Computed values

At the HSE06 level, orthorhombic MgAl2GeN4 (Pmn2_1) shows a computed Eg (direct) of 4.85 eV and a computed electronic band gap Eg with SOC included of 4.85 eV.
At the r2SCAN+rVV10 level, the (1 0 1) facet of α-nitrate of potash shows a surface energy γ of 0.24 J/m².
At the r²SCAN level, Nd6Zn5 (Immm) (remark: 4f moments left out) shows a magnetic moment per atom of 0.00 Bohr magnetons per atom.
According to r²SCAN, La2Fe2Te5 (Cmc21) has a shear modulus μ of 26 GPa and an elastic modulus of 66 GPa.